Within r²SCAN, TiNbSi4 (P21/m) is found to have an average Nb-site bond length (10 nearest neighbors) of 2.692 angstrom.
NbW3Ge2Si6 (Cm) was studied in GGA-PBEsol, where its average Nb-site bond length (10 nearest neighbors) equals 2.660 angstrom.
Within GGA-PBEsol, W2Nb2GeSi7 (Pm) is found to have an average Nb-site bond length (10 nearest neighbors) of 2.668 angstrom.